Simulation summary

B1WC run on Hg3ZnS2Se2 (Cmm2) finished: onset of the high-absorption region (α ≥ 10/μm) = 2.196 eV, reflectivity at 589 nm = 25.51 %, real refractive index (589 nm) = 2.976, extinction coefficient at 589 nm = 0.416, real refractive index (193 nm) = 2.130, extinction coefficient at 193 nm = 1.582
r2SCAN run on chalcopyrite AgInSe2 (I-42d) finished: onset of the high-absorption region (α ≥ 10/μm) = 1.976 eV, reflectivity at 589 nm = 26.99 %, real refractive index (589 nm) = 3.055, extinction coefficient at 589 nm = 0.543, real refractive index (193 nm) = 2.117, extinction coefficient at 193 nm = 2.012; vs experimental value: refractive index = 2.62 (chalcopyrite, at 10600 nm)